First-principles data

Task: estimate the r2SCAN+U result for CoCr₈Hf₇F₄₈ in P1̄ (remark: the magnetic order is undecided).
Answer: largest site-resolved magnetic moment 3.19 μB, saturation magnetic polarisation J_s 0.40 T, absolute value of the spin polarization at E_F 100 % and ferromagnetic stabilization energy relative to the lowest competing magnetic order 0.0 meV per magnetic atom

Task: estimate the DFT-r2SCAN result for B20 cobalt monogermanide in P2₁3 (remark: the magnetic order is undecided).
Answer: largest site-resolved magnetic moment 0.50 μB, saturation magnetic polarisation J_s 0.00 T, absolute value of the spin polarization at E_F 0.00 % and ferromagnetic stabilization energy relative to the lowest competing magnetic order -3 meV per magnetic atom

Task: estimate the r2SCAN+rVV10 result for Cd₈Zn₂₃CrTe₃₂ in P4̄2m (remark: the magnetic order is undecided).
Answer: largest site-resolved magnetic moment 3.62 μB, saturation magnetic polarisation J_s 0.02 T and ferromagnetic stabilization energy relative to the lowest competing magnetic order 0.0 meV per magnetic atom

Task: estimate the r2SCAN+rVV10 result for Ta₅VC₆ in C2/m.
Answer: largest site-resolved magnetic moment 1.05 μB, saturation magnetic polarisation J_s 0.00 T, absolute value of the spin polarization at E_F 0.00 % and ferromagnetic stabilization energy relative to the lowest competing magnetic order -21 meV per magnetic atom

Q: What does r2SCAN+rVV10 give for CrB-type ScGa (remark: the magnetic order is undecided)?
A: The largest site-resolved magnetic moment is 0.10 μB, the saturation magnetic polarisation J_s is 0.06 T, the absolute value of the spin polarization at E_F is 23 % and the ferromagnetic stabilization energy relative to the lowest competing magnetic order is 2 meV per magnetic atom.

Task: estimate the DFT-r2SCAN result for PrMoO₄ in C2/c (remark: 4f moments left out; the magnetic order is undecided).
Answer: largest site-resolved magnetic moment 0.44 μB, saturation magnetic polarisation J_s 0.00 T and ferromagnetic stabilization energy relative to the lowest competing magnetic order -1 meV per magnetic atom

Task: estimate the r2SCAN+rVV10 result for α-silver(II) sulfate in C2/c.
Answer: largest site-resolved magnetic moment 0.43 μB, saturation magnetic polarisation J_s 0.00 T and ferromagnetic stabilization energy relative to the lowest competing magnetic order -55 meV per magnetic atom

Task: estimate the DFT-r2SCAN result for ZrFe4Si2 in Pnnm.
Answer: largest site-resolved magnetic moment 2.58 μB, saturation magnetic polarisation J_s 1.15 T, absolute value of the spin polarization at E_F 4 % and ferromagnetic stabilization energy relative to the lowest competing magnetic order 4 meV per magnetic atom